First-principles data

Within DFT (r2SCAN), Ti4WC4N (R-3m, rhombohedral) is found to have an average volume per atom of 10.0 Å3/atom.

NbWMo2B4 (niobium tungsten molybdenum boride) (Amm2, orthorhombic) was studied in DFT (r2SCAN), where its average volume per atom equals 10.6 Å3/atom.

Within r²SCAN+rVV10, NiCr2Te6 (nickel chromium telluride) (P-31m, trigonal) is found to have an average volume per atom of 25.4 Å3/atom.

Within DFT (r2SCAN), CaTi4N6 (Cmcm) is found to have an average volume per atom of 10.6 Å3/atom.

Au3InSn intermetallic (Pmmn, orthorhombic) was studied in DFT (r2SCAN), where its average volume per atom equals 21.3 Å3/atom.

TlPdH2Cl8 (P-1) was studied in r²SCAN+rVV10, where its average volume per atom equals 22.9 Å3/atom.

CuAu2Te4 (copper gold telluride) (C2/m, monoclinic) was studied in DFT (r2SCAN), where its average volume per atom equals 24.4 Å3/atom.

Within DFT (r2SCAN), Zr4CuC2N (R-3m) is found to have an average volume per atom of 14.2 Å3/atom.